Simulation summary

We ran DD-PBE0 on HSE06 geometries on a native O interstitial (O_i) in rutile SnO2 (P42/mnm) (charge +1, spin 1/2, about C1 symmetry, nucleus: Sn with 6 O at 1.96 to 2.10 Å, 2.09 Å from the atom with the most spin) (remark: the isotropic part lacks core polarization) and found that its a_iso(¹¹⁹Sn) is 39.3 MHz and its axial component b of the tin-119 hyperfine tensor (A∥ = A_iso + 2b) is -3.09 MHz.